Calculated properties

formula, symmetry, case, functional, remark, result
CaNi4Sn2(1 0 1), I4/mcm, 13.6 Å thick film, GGA-PBEsol, -, average DOS within approximately ±0.2 eV of the Fermi level 0.658 states/eV per atom
Ba2IrO3, Immm, -, SG4, -, average DOS within approximately ±0.2 eV of the Fermi level 0.270 states/eV per atom
Y2RuNi(1 1 0), Fm-3m, 9.5 Å thick film, r²SCAN, doubtful, average DOS within approximately ±0.2 eV of the Fermi level 0.768 states/eV per atom
CrMoAs2, Pmc21, -, HSE, -, average DOS within approximately ±0.2 eV of the Fermi level 0.408 states/eV per atom
Y3Pd2(1 0 0), P4/mbm, 15.4 Å thick film, HSE, -, average DOS within approximately ±0.2 eV of the Fermi level 0.786 states/eV per atom
Sr2IrO3(1 0 0), Immm, 5.5 Å thick film, HSE, -, average DOS within approximately ±0.2 eV of the Fermi level 0.322 states/eV per atom
Al2C(11-20), P63/mmc, 9.3 Å thick film, GGA-PBEsol, -, average DOS within approximately ±0.2 eV of the Fermi level 0.089 states/eV per atom
SrYAu2Zn2, P-3m1, -, r²SCAN, -, average DOS within approximately ±0.2 eV of the Fermi level 0.615 states/eV per atom
V3Ru(0 0 1), Cmcm, 4.2 Å thick film, vdW-DF3-opt1, -, average DOS within approximately ±0.2 eV of the Fermi level 1.501 states/eV per atom
MgTi2Ir2(1 0 1), P4/mbm, 10.9 Å thick film, BEEF-vdW, -, average DOS within approximately ±0.2 eV of the Fermi level 0.786 states/eV per atom
Cu4Al3(11-20), R3m, 6.8 Å thick film, HISS, -, average DOS within approximately ±0.2 eV of the Fermi level 0.217 states/eV per atom
MoIrAl, Imma, -, GGA-PBEsol, -, average DOS within approximately ±0.2 eV of the Fermi level 0.702 states/eV per atom
CoCu3Al6(11-20), P3m1, 8.1 Å thick film, HISS, -, average DOS within approximately ±0.2 eV of the Fermi level 0.209 states/eV per atom
V2Rh3(0 0 1), Immm, 6.9 Å thick film, r²SCAN, -, average DOS within approximately ±0.2 eV of the Fermi level 1.271 states/eV per atom
LaY2Sc2(1 0 1), P4/mbm, 11.5 Å thick film, GGA-PBEsol, -, average DOS within approximately ±0.2 eV of the Fermi level 1.667 states/eV per atom
Sc3Zn4Si2, P-62m, "(10-10) surface, 11.1 Å film", SOGGA, -, average DOS within approximately ±0.2 eV of the Fermi level 0.415 states/eV per atom
Nb4InC2Se, P-6m2, "(11-20) surface, 8.1 Å film", r²SCAN, -, average DOS within approximately ±0.2 eV of the Fermi level 0.488 states/eV per atom
Mg4Pt2InAl(11-20), P-6m2, 9.0 Å thick film, HSEsol, -, average DOS within approximately ±0.2 eV of the Fermi level 0.356 states/eV per atom
TiAlN2, R-3m, -, r²SCAN, -, average DOS within approximately ±0.2 eV of the Fermi level 0.325 states/eV per atom; average vF 5.043 10⁵ m/s
ordered Ta0.8Nb0.2Ir(1 1 0), P4/mmm, 8.1 Å thick film, HSE, doubtful, average DOS within approximately ±0.2 eV of the Fermi level 0.676 states/eV per atom
Pt5Al(1 1 0), P4/mmm, 9.8 Å thick film, GGA-PBEsol, -, average DOS within approximately ±0.2 eV of the Fermi level 1.066 states/eV per atom
Fe4ZnGa(0 1 0), C2/m, 4.0 Å thick film, GGA-PBEsol, -, average DOS within approximately ±0.2 eV of the Fermi level 0.966 states/eV per atom; spin polarization near the Fermi level -33.35 %; maximum local spin moment 2.444 μB
FeRhPdZn(1 1 0), F-43m, 6.3 Å thick film, GGA-PBEsol, -, average DOS within approximately ±0.2 eV of the Fermi level 0.665 states/eV per atom; spin polarization near the Fermi level -51.85 %; maximum local spin moment 3.250 μB
HfNiSi3(1 0 0), Cmmm, 7.7 Å thick film, HSE, -, average DOS within approximately ±0.2 eV of the Fermi level 0.258 states/eV per atom
YbPb(1 0 1), P4/mmm, 11.0 Å thick film, r²SCAN, doubtful, average DOS within approximately ±0.2 eV of the Fermi level 2.706 states/eV per atom
LaCoPdP2(1 1 0), P4/nmm, 8.2 Å thick film, HSE12, -, average DOS within approximately ±0.2 eV of the Fermi level 0.370 states/eV per atom
Pt4CuSn(0 1 0), C2/m, 9.4 Å thick film, HSE, -, average DOS within approximately ±0.2 eV of the Fermi level 0.400 states/eV per atom
Co3Si(1 0 0), Pmmn, 4.0 Å thick film, r²SCAN+rVV10, -, average DOS within approximately ±0.2 eV of the Fermi level 0.842 states/eV per atom; spin polarization near the Fermi level -39.95 %; maximum local spin moment 1.919 μB
MgAgZn2(1 0 0), I-4m2, 6.1 Å thick film, r²SCAN+D3(BJ), -, average DOS within approximately ±0.2 eV of the Fermi level 0.353 states/eV per atom
monoclinic MoTe2, -, "free-standing 2D crystal, number of layers: 2", r²SCAN+D3(BJ), "doubtful: the average over energy may be far from the value at the Fermi level itself, and can even change the other way", average DOS within approximately ±0.2 eV of the Fermi level 0.192 states/eV per atom
Sc2SbTe, P4/mmm, -, r²SCAN, -, average DOS within approximately ±0.2 eV of the Fermi level 0.498 states/eV per atom; average vF 5.356 10⁵ m/s
ZrNi2Si2(1 0 0), P4/nmm, 3.8 Å thick film, HSE, -, average DOS within approximately ±0.2 eV of the Fermi level 0.316 states/eV per atom